Q: What does PBEsol ΔSCF on r2SCAN+rVV10 geometries give for a C atom (bonded to H and 2 C, and to 2 Mo of the surface; one of 2 alike) of intact adsorbed RuCp2 on pristine molybdenum (110) substrate (at a coverage of 0.89/nm²) (remark: not checked against measurements; partly dissociated, with a bond stretched by over 18%)?
A: The core-level C 1s binding-energy shift (relative to C bonded to H, 2 C and Ru in gaseous RuCp2, after adding the adsorbate-free surface's work function) is -1.16 eV.

Task: estimate the r2SCAN ΔSCF on r2SCAN+rVV10 geometries result for a C atom (in C2H6Al; bonded to 3 H and Al; one of 2 alike) of the adsorbed product of the step O-H* + AlMe3 → O-AlMe2* + CH4 on hydroxylated hexagonal La2O3(0001) (10.0 OH/nm²) (at a coverage of 0.83/nm²) (remark: not checked against measurements; one of several forms of this termination; the surface is metastable, as it has a lower form; the product may have lower forms; a little less sure, as it converged slowly).
Answer: core-level C 1s binding-energy shift (relative to C bonded to 3 H and Al in gaseous AlMe3) -2.21 eV and final-state (screening) part of the C 1s shift (relative to C bonded to 3 H and Al in gaseous AlMe3) -1.02 eV

Task: estimate the ωB97M-V//r2SCAN+rVV10 result for the reaction Zr(OCH3)4* → Zr vacancy + Zr(OCH3)4(g) at a top Zr atom (originally bonded to 6 F) on ZrF4 (β polymorph), (-111) surface (surface unit cell of 1.80 nm²) (remark: not checked against measurements; a state may be metastable).
Answer: desorption energy of the etch product 3.42 eV

Q: What does r2SCAN+rVV10 give for the etch step *NH + HCl(g) → Cl (on 2 W) + *NH-H (HCl splitting its H-Cl bond; once the site has reacted with 1 HCl) on bare tetragonal W2N(001), of the β-Mo2N type (surface unit cell of 1.46 nm²) (remark: the reference surface relaxed to a lower form; the saddle covers only a later part of the step; the surface is metastable, as it has a lower form)?
A: The Bader charge of the reacting N atom at the transition state is -1.24 e, the Bader charge of the reacting W atom at the transition state is 1.00 e, the Bader charge of the reacting Cl atom at the transition state is -0.65 e and the Bader charge of the reacting H atom at the transition state is 0.11 e.

Q: What does detailed balance with unit sticking on optB88-vdW//rev-vdW-DF2 give for AlH(CH3)2 adsorbed on the Al-terminated Ni2Al3(10-11) surface (remark: the same calculation in rev-vdW-DF2 missed its lab check on binding energies)?
A: The log10 of the desorption rate constant in s⁻¹ (200 °C) is -2.4, the log10 of the desorption rate constant in s⁻¹ (300 °C) is 1.0 and the log10 of the desorption rate constant in s⁻¹ (400 °C) is 3.3.

Q: What does r2SCAN give for a Ga atom (neighbours O at 1.87, 1.90, 2.04 and 2.04 Å; H at 1.66 Å; nearest metal Zn at 2.96 Å; 1.66 Å from the defect) at interstitial H (charge -1; as H on metal; nearest metals Ga at 1.7 Å, Zn at 1.7 Å, Ga at 2.6 Å, Zn at 2.9 Å and Zn at 3.3 Å) in amorphous Ga-Zn-O with Ga:Zn = 1:2 (remark: not checked against measurements; a learned potential made the glass; usually not the lowest form at this charge; without the cell's charged background, about 0.2 eV higher per unit of positive charge; with the core hole its sign may differ)?
A: The initial-state Ga 1s binding-energy shift (relative to its element's mean in the defect-free film) is 0.37 eV and the initial-state Ga 1s binding-energy shift (relative to the same atom without the defect) is 0.68 eV.

Task: estimate the HSE06 on r2SCAN+rVV10 geometries result for charge-compensated Ca-doped tetragonal HfO2 (P42/nmc) with Ca on 6.25% of cation sites and vacancies on 3.12% of O sites (in-plane lattice fixed to the polar phase's (001) plane at +2% biaxial strain, most stable orientation of this phase, one Hf30Ca2O62 special quasirandom structure) (remark: the same calculation in r2SCAN+rVV10 missed its lab check; the tetragonal cell is distorted, and is tetragonal only on average).
Answer: energy relative to the polar Pca21 film 3.6 meV per formula unit

Task: estimate the HSE06 result for a Ca–N defect pair (Ca_Hf–N_O) in m-HfO2 (Q = +1, S = 1, O site, CN 3, avg. d(O–Hf) = 2.08 Å, ~C1) (remark: such values missed their lab check; not corrected for spin contamination).
Answer: zero-field splitting D (spin-spin part only) 37522 MHz and size of the zero-field splitting E (spin-spin part only) 174 MHz

Q: What does harmonic transition-state theory on optB88-vdW//rev-vdW-DF2 give for the dissociation of adsorbed CH3CH2OH into adsorbed CH3CH2O and H on the Ir(111) surface precovered with 1.9 MeCp ligands per nm² (1.61 nm² surface supercell) (remark: the same calculation in rev-vdW-DF2 missed its lab check on clean surfaces' barriers; any barrier to entering the layer is left out)?
A: The log10 of the reaction probability per collision from the gas (300 °C, if the layer doesn't block it) is -2.3.

Q: What does r2SCAN molecular dynamics give for a recoiling N atom in GaN (space group P63mc) (wurtzite structure, bonded to 4 Ga, 192-atom cell at 0 K, kicked about 3° off [000-1], 3° from pointing at a bonded neighbour, on a line that passes 0.1 Å from the Ga atom 1.9 Å ahead, one trajectory after a recoil of 74 eV) (remark: the pseudopotentials are a few % off in the closest collision)?
A: The time of the highest potential energy is 4.4 fs, the distance of the struck atom from its site (at the highest potential energy) is 1.10 Å, the closest Ga-Ga approach in the cell is 1.94 Å, the closest Ga-N approach in the cell is 0.92 Å and the closest N-N approach in the cell is 1.30 Å.

Task: estimate the HSE06-D3(BJ)//r2SCAN+rVV10 result for the etch step (*C)3CH + CH3(g) → (*C)3C• + CH4(g) (CH3• taking H) on diamond(111), with one H on each top C atom (0.88 nm² cell) (remark: this method missed its lab check on barriers; semilocal DFT tends to lower or remove radicals' barriers).
Answer: activation barrier (from the adsorbed state) 0.38 eV, transition-state energy (relative to the separated reactants) 0.26 eV and reverse barrier (from the adsorbed products) 0.70 eV

Task: estimate the binary-encounter-Bethe (BEB) theory on G0W0 levels//ωB97X-D3(BJ) result for gaseous 1,4-C6H4F2 (name: 1,4-difluorobenzene) (remark: not checked against measurements).
Answer: total electron-impact ionization cross section at 70 eV 14.3 Å², total electron-impact ionization cross section at 100 eV 14.4 Å², total electron-impact ionization cross section at 200 eV 12.0 Å², total electron-impact ionization cross section at 500 eV 7.36 Å² and total electron-impact ionization cross section at 1000 eV 4.55 Å²

Q: What does binary-encounter-Bethe (BEB) theory on G0W0 levels//ωB97X-D3(BJ) give for gaseous SiH3(NHMe) (name: (methylamino)silane) (remark: not checked against measurements)?
A: The electron energy at the peak of the ionization cross section is 69 eV.

Task: estimate the PBEsol result for Nb/Ta(110) (single adatom) (remark: the same calculation in r2SCAN+rVV10 missed its lab check on metal adatoms; functionals disagree on its spin).
Answer: adsorption energy from the free atom (negative if bound) -6.549 eV

Q: What does r2SCAN+rVV10 give for SiMe3(NMe2) adsorbed on hydroxylated α-Al2O3(0001), with 5.1 terminal OH and 5.1 bridging OH per nm² (intact molecule, surface coverage 0.73 nm^-2) (remark: a bond of the surface opens)?
A: The net Bader charge on the adsorbate is 0.02 e and the vacuum level shift on adsorption is -1.14 eV.

Q: What does DD-r2SCAN give for a vacancy of Zn in zinc-blende ZnS (space group F-43m) (net spin 1 μB at charge +1 and 0 μB at charge 0) (remark: such values missed their lab check)?
A: The vertical emission energy if radiative (electron capture at charge +1) is 3.03 eV and the vertical photoionization energy (hole release from charge +1) is 0.91 eV.

Task: estimate the PBEsol on HSE06 geometries result for Ir substituting for Si in alpha-quartz O2Si (charge -1, spin 1, about C2 symmetry, nucleus: Ir with 4 O at 1.94 to 1.95 Å, part of the defect and with the most spin) (remark: transition-metal guests' couplings missed their lab check; the orbital term is left out, and may be large; the isotropic part lacks core polarization).
Answer: axial ¹⁹³Ir hyperfine coupling b (A∥ = a + 2b) 7.00 MHz

Task: estimate the r2SCAN on r2SCAN+rVV10 geometries result for the reaction Ta-N + HBr → Ta-Br + H-N of one molecule with one Ta-N bond in Ta3N5 in the amorphous state (for one 2 Å Ta–N bond chosen for its low-energy transition state, attacked Ta coordinated by 5 N, leaving N by 3 Ta, Ta–N–Ta angles 113° and 137° to that bond) (remark: the same calculation in r2SCAN+rVV10 missed its lab check on reaction energies; a learned potential made the glass; other bonds change too; the search is unsure in glasses with a metal; the molecule splits at another bond first; the attacked bond doesn't fully break).
Answer: reaction energy (from the free gas and the empty glass, negative if favourable) 0.83 eV

Q: What does HSE06 give for Au substituting for B in zinc-blende BN?
A: The distance from the Au atom to its nearest neighbour, N (charge -2) is 1.96 Å and the displacement of the Au atom from the lattice site (charge -2) is 0.01 Å.

Task: estimate the r2SCAN+rVV10 result for Nb/Ru(10-10) (single adatom) (remark: this method missed its lab check on barriers; the slab's magnetism may be an artefact).
Answer: hopping diffusion barrier in the easiest direction 0.286 eV and hopping diffusion barrier in the second easiest direction 1.292 eV

Task: estimate the r2SCAN result for a N–vacancy defect pair (N_O–v_O) in cuprite (Cu2O) (charge 0, Cs but nearly C2v symmetry, local vibrational mode: the highest of 3) (remark: its lab check passed, but had no case like this; a nearby empty level may soften the modes too much).
Answer: isotope shift of the harmonic wavenumber (¹⁵N in place of ¹⁴N at the defect's N) -18.6 cm-1

Task: estimate the PBEsol result for Zn diffusion along the coincidence interface of Cu(001) with TiN(001) (periodic interface cell with 13:9 surface cells, 33.7° between the lattices, TiN strain 1.5% × 1.5%) (remark: the same calculation in r2SCAN missed its lab check; an idealized interface).
Answer: segregation energy from its most stable site in bulk Cu (negative if bound) -0.13 eV

Q: What does HSE06 on r2SCAN geometries give for an In atom (bonded to 6 O at 2.07 to 2.49 Å) in amorphous In-Ga-Zn oxide (In:Ga:Zn = 4:1:1) (defect-free, quenched sample 7) (remark: such values missed their lab check, which had only other elements; a learned potential made the glass)?
A: The quadrupole coupling C_Q of ¹¹⁵In is 229 MHz.

Task: estimate the PBEsol result for diffusion of the interstitial H in bulk tetragonal WSi2 (remark: the same calculation in r2SCAN missed its lab check).
Answer: migration barrier 0.37 eV

Q: What does HISS + transition-state theory with a kT/h prefactor give for a Ge dangling bond (backed by three Ge) near the interface of GeO2 on Ge(001) (1.5 Å into the Ge from interface 2, total charge -1, reaction: Ge-H + H in a bond of the channel → bare Ge + H2) (remark: one path at one site in one model; the bonds that change differ from those named; may include a change elsewhere in the stack; not checked against measurements)?
A: The log10 of the zero-point-corrected forward rate per second (at 125 °C) is -7.0 and the log10 of the zero-point-corrected forward rate per second (at 400 °C) is 1.4.

Task: estimate the HISS result for a native O interstitial in cubic O3Y2 (spin-polarized, total moment 0 μB at charge state +2 and 1 μB at charge state +1) (remark: one vibration describes it poorly; such values missed their lab check).
Answer: effective phonon energy (charge +2, along the +2/+1 configuration coordinate) 69 meV, Huang Rhys factor (charge +1, from the geometry of charge +2) 100 and effective phonon energy (charge +1, along the +2/+1 configuration coordinate) 49 meV

Task: estimate the r2SCAN on r2SCAN+rVV10 geometries result for a Mg atom (bonded to C, and to 3 N of the surface) of adsorbed MgCp2 (with a ligand detached from its metal) on bare β-Si3N4 (0001) surface (at a coverage of 0.67/nm²) (remark: the surface is metastable, as it has a lower form; partly dissociated, with a bond stretched by over 18%; at best metastable, as a reacted form is lower).
Answer: Bader charge of Mg (ground state) 1.69 e, Bader charge of Mg (with the core hole, counting its charge) 1.99 e and adsorbate's gain of Bader electrons with the core hole (which overstates the charge transfer) 0.36

Task: estimate the PW6B95-D3(BJ)//ωB97X-D3(BJ) result for gaseous RhO(C2H4)2(acac) (acac: acetylacetonate) (remark: the singlet is spin-contaminated, so the true gap may be twice this).
Answer: energy of the singlet relative to the triplet 32.2 kJ/mol

Task: estimate the r2SCAN result for a Zn atom (bonded to 4 O; 3.50 Å from the defect) at an O vacancy (charge 0; the missing O was bonded to 1 In and 2 Zn; nearest metals In at 1.2 Å, Zn at 1.8 Å, Zn at 1.8 Å, In at 3.4 Å and Zn at 3.5 Å) in amorphous In-Zn-O with In:Zn = 1:1 (remark: such values missed their lab check; a learned potential made the glass).
Answer: quadrupole coupling C_Q of ⁶⁷Zn -8.6 MHz and field-gradient asymmetry η 0.73

Q: What does HSE06 give for the H-decorated V_O near the interface between Al2O3 and GaN(0001) (1.1 Å into amorphous Al2O3 from interface 2 (N face, (000-1), of GaN)) (remark: one site in one model; the passivant doesn't stay bonded at the defect; the defect moves or rebonds away from this site; its depth differs with its charge)?
A: The net spin moment (charge state +3) is 0.00 μB, the length of the H atom's shortest bond, to O (charge state +3) is 0.990 Å and the intrinsic atomic orbital (IAO) charge of the H atom (charge state +3) is 0.40 e.

Task: estimate the r2SCAN+rVV10 result for a top Sc atom (originally bonded to 5 F) carrying 2 PEt3 on fivefold site of ScF3(100) (surface unit cell of 1.62 nm²) (remark: a state may be metastable; includes a rearrangement of the surface).
Answer: Bader charge of the Sc atom 2.13 e, total Bader charge of the ligands 0.36 e, outward displacement of the Sc atom 1.27 Å, length of the Sc atom's shortest bond to the surface 2.04 Å and number of the Sc atom's remaining bonds to the surface 5

Task: estimate the HSE06 on r2SCAN+rVV10 geometries result for Sr-Hf codoped zincblende AlN with 4.17% and 4.17% of the cations replaced, respectively (zero pressure, one Al44Sr2Hf2N48 SQS) (remark: this method missed its lab check).
Answer: computed band gap (counting any defect levels) 2.97 eV